r2SCAN gives Ga1 Hf1 Mg1 Zn1 in #47 (+0.75% biaxial strain in the (010) plane) a cell parameter a of 3.920 angstrom, a cell parameter along the b axis of 4.125 angstrom, a lattice parameter c of 4.328 angstrom, a volumetric mass density of 8.018 g/cc, a mean nearest-neighbour (NN) spacing of 2.845 angstrom and a shortest Zn–X distance (X in the first shell) of 2.845 angstrom.

BLYP gives AgPN2 in I-42d (remark: without LO-TO splitting) a highest Γ-point phonon frequency of 1008 1/cm.